Computed values

At the RPBE//rev-vdW-DF2 level, CH2CHCCH adsorbed on the Mo(321) surface (remark: the same calculation in rev-vdW-DF2 missed its lab check on binding energies) shows a Gibbs adsorption energy within the harmonic approximation at 200 °C and 10 Pa of -2.24 eV, a Gibbs adsorption energy within the harmonic approximation at 300 °C and 10 Pa of -1.93 eV and a Gibbs adsorption energy within the harmonic approximation at 400 °C and 10 Pa of -1.63 eV.